Q: What does r2SCAN on r2SCAN+rVV10 geometries give for a surface Mo atom (bonded to 10 Mo, and to Ti and Br of the adsorbate; level with the adsorbate-free surface's top heavy atom; one of 4 alike) beside reacted TiBr4 (split into Br2Ti (on Mo) and 2 × Br (on Mo)) on bare Mo(110) surface (adsorbate coverage of 0.89 per nm²) (remark: other products may be lower)?
A: The Bader charge of Mo (ground state) is -0.02 e, the Bader charge of Mo (with the core hole, counting its charge) is -0.47 e and the range of the initial-state Mo 3d5/2 shifts over the like atoms (highest less lowest) is 0.29 eV.